| Formula | Symmetry | observed | Theory | Magnetization M [μB per atom] |
|---|---|---|---|---|
| Au6 Fe2 Ni1 | C2/m | - | r2SCAN+SOC | 0.81 |
| Co5 Pd2 Pt3 | P3m1 | - | AM05 | 1.08 |
| Cs3 Fe1 O4 | I4/mmm | - | DFT (PBEsol) | 0.62 |
| ScVB2O6 | R-3 | - | hybrid DFT (HSE06) | 0.20 |
| Fe2 Ni1 | P-3m1 | - | PBEsol+SOC | 1.97 |
| normal spinel Fe2TiO4 | - | saturation moment per atom 0.0514 μB (spinel) | DFT (r2SCAN) | 1.14 |
| C4H24Cl2N8NiO8Te4 | P-1 | - | DFT (LDA) | 0.02 |
| Sr2RuRhO6 | R-3 | - | optB88-vdW | 0.29 |